With r2SCAN+rVV10, we obtain for NbI3Br [C2/m, monoclinic] an atomic volume of 34.9 Å³ per atom.

Calculations on BaCrF4 [Fddd, orthorhombic] with r2SCAN+U yield an atomic volume of 16.9 Å³ per atom.